DFT results

formula  case  theory  WBI(W–O_leaving)  central W atomic charge (IAO) [e]  IAO atomic charge on the departing O atom [e]  Wiberg bond order (WBO) of the forming tungsten–fluorine bond
the first transition state in the aqueous cleavage of the W-O bond of WO2(OH)-OWO2OH (a cluster model of WO3) by HF2⁻ with NH4⁺  3 further explicit waters, etchant at 1 mol/L, its parts already together, a path on which the metal first binds the new group; at this point: W-F forms and H transfer  ωB97M-V/SMD//B3LYP-D4  0.82  2.08  -0.83  0.05